{"compound": "scandium zirconium nitride (ScZrN2)", "space_group": "R-3m", "method": "DFT-HSE06", "density of states within about 0.2 eV of the Fermi level [states/eV per atom]": 0.205, "mean Fermi velocity [10⁵ m/s]": 9.162}
{"compound": "titanium oxide (Ti6O)", "space_group": "P-31m", "system": "uniaxial strain ε = +2% along [11-20]", "method": "HISS", "density of states within about 0.2 eV of the Fermi level [states/eV per atom]": 0.445, "energy relative to the unstrained cell [meV/atom]": 4.088, "uniaxial stress, positive in tension [GPa]": 4.309}
{"compound": "Ti3Au", "space_group": "P4/mmm", "system": "-1% biaxial strain in the (001) plane", "method": "LDA+SOC", "density of states within about 0.2 eV of the Fermi level [states/eV per atom]": 1.050, "mean Fermi velocity [10⁵ m/s]": 1.915}
{"compound": "BaCdAl", "space_group": "I4/mmm", "system": "on the lattice of BaMgAl", "method": "DFT-HSE06", "density of states within about 0.2 eV of the Fermi level [states/eV per atom]": 0.541}
{"compound": "cadmium nickel tin selenide (CdNiSnSe4)", "space_group": "I-4", "method": "WC", "remark": "not the ground state", "density of states within about 0.2 eV of the Fermi level [states/eV per atom]": 0.651, "spin polarisation near the Fermi level [%]": -64.09, "largest spin moment on one atom [μB]": 1.089}
{"compound": "BaPtZn3", "space_group": "I4mm", "method": "DFT (LDA)", "density of states within about 0.2 eV of the Fermi level [states/eV per atom]": 0.457}
{"compound": "tantalum germanide (TaGe)", "space_group": "I4_1md", "method": "r2SCAN+SOC", "density of states within about 0.2 eV of the Fermi level [states/eV per atom]": 0.801, "mean Fermi velocity [10⁵ m/s]": 2.270}
{"compound": "intermetallic CoCuAl", "space_group": "I4mm", "system": "uniaxial strain ε = -1.2% along [110]", "method": "DFT (LDA)", "density of states within about 0.2 eV of the Fermi level [states/eV per atom]": 0.516, "mean Fermi velocity [10⁵ m/s]": 3.703}
{"compound": "SrMg2In", "space_group": "F-43m", "method": "LDA (VWN)", "remark": "doubtful", "density of states within about 0.2 eV of the Fermi level [states/eV per atom]": 0.447, "mean Fermi velocity [10⁵ m/s]": 6.890}
{"compound": "intermetallic AuSn2", "space_group": "Fm-3m", "method": "DFT-HSE06", "density of states within about 0.2 eV of the Fermi level [states/eV per atom]": 0.488}
{"compound": "sodium titanium chromium sulfide (Na2TiCrS4)", "space_group": "P2/m", "method": "optB88-vdW", "remark": "doubtful", "density of states within about 0.2 eV of the Fermi level [states/eV per atom]": 0.450}
{"compound": "intermetallic Mg2YAg3", "space_group": "P4/mmm", "system": "cell parameters taken from Mg2YPd3", "method": "r2SCAN+SOC", "density of states within about 0.2 eV of the Fermi level [states/eV per atom]": 0.493}
{"compound": "intermetallic Rh2In2Sn", "space_group": "P-3m1", "system": "ε_biax = +3% in the (0001) plane, all other strains zero", "method": "DFT-PBEsol", "density of states within about 0.2 eV of the Fermi level [states/eV per atom]": 0.511, "energy relative to the unstrained cell [meV/atom]": 30.37, "mean in-plane stress, positive in tension [GPa]": 7.867}
{"compound": "Cd4SnSe2Te3", "space_group": "R3m", "method": "DFT-PBEsol", "density of states within about 0.2 eV of the Fermi level [states/eV per atom]": 0.144}
{"compound": "V4As2CN", "space_group": "P-3m1", "method": "r2SCAN+SOC", "density of states within about 0.2 eV of the Fermi level [states/eV per atom]": 0.705}
{"compound": "intermetallic ZrCuIn", "space_group": "F-43m", "system": "cell parameters taken from ZrAuIn", "method": "GAM", "density of states within about 0.2 eV of the Fermi level [states/eV per atom]": 0.283, "mean Fermi velocity [10⁵ m/s]": 2.383}